According to GGA-PBEsol, FeNbF6 (Fm-3m) has a DOS within ~0.2 eV of EF of 0.599 states/eV per atom, a spin polarization near the Fermi level of -100 % and a largest on-site spin moment of 3.491 μ_B.
According to HSE06 hybrid DFT, Cr6SnP (Pm-3) has an average volume per atom of 12.3 A^3/atom.
At the r2SCAN meta-GGA level, Ga4Al3SbAs6 (R3m) (+2.25% shear, axes [11-20] and [0001]) shows an energy relative to the unstrained structure of 1.435 meV atom⁻¹ and a shear stress of 0.863 GPa.
At the HISS level, C5H5NTe3 (P-1) shows a theoretical E_gap of 1.02 eV.
At the r2SCAN meta-GGA level, Pd6PtGe4 (P3m1) shows a DOS within ~0.4 eV of EF of 0.330 states/eV per atom.
At the r²SCAN+rVV10+SOC level, Pb4H8N2S2 (C2/c) shows an average volume per atom of 16.0 A^3/atom.
According to GGA-PBEsol, Zr2PbP (P63/mmc) (-1.5% biaxial strain in the (10-10) plane, other dimensions held) (remark: doubtful: the average over energy may be far from the value at the Fermi level itself, and can even change the other way) has a DOS within ~0.2 eV of EF of 0.681 states/eV per atom.
At the WC level, a free-standing 2D crystal of tungsten disulfide (under an in-plane biaxial strain of +0.5%) shows a softest optical mode frequency at q = 0 (negative if unstable) of 291.3 cm-1.
According to HSE06 hybrid DFT, V4AuAlC2 (P-6m2) has a DOS within ~0.2 eV of EF of 0.351 states/eV per atom, a polycrystalline shear modulus in the Voigt-Reuss-Hill approximation of 120.0 GPa, an aggregate Young's modulus Y (VRH) of 300.9 GPa, an elastic stiffness c11 of 378.2 GPa, an elastic stiffness c12 of 95.01 GPa and an elastic stiffness c13 of 135.9 GPa.
According to HSE06 hybrid DFT, SnGe11 (C222) ((010) in-plane biaxial strain of -0.5%) has a theoretical E_gap of 0.47 eV.
At the BEEF-vdW level, BaTeSe2 (P4mm) shows an enthalpy of formation of -1.08 eV per atom.
According to rVV10, C2N4O4S3 (C2/c) (at 3 GPa) has a mh* (harmonic average over directions) of 2.249 m0.
According to MACE-MPA-0 (machine-learned potential), AgSn2Sb3 (Cm) has an enthalpy of formation of 0.07 eV per atom.
At the HSE06 hybrid DFT level, In4AlP2Sb3 (C2) (+5.4% shear strain between [001] and [010]) shows a theoretical E_gap of 0.86 eV.
According to GGA-PBEsol, ε-tetramanganese nitride has a DOS within ~0.2 eV of EF of 0.958 states/eV per atom, a spin polarization near the Fermi level of 59.90 %, a polycrystalline shear modulus in the Voigt-Reuss-Hill approximation of 158.6 GPa, an aggregate Young's modulus Y (VRH) of 391.2 GPa, an elastic stiffness c11 of 493.6 GPa and an elastic stiffness c12 of 119.9 GPa.
At the B1WC level, SrMg2Sb2O8 (R-3) shows a theoretical E_gap of 3.50 eV.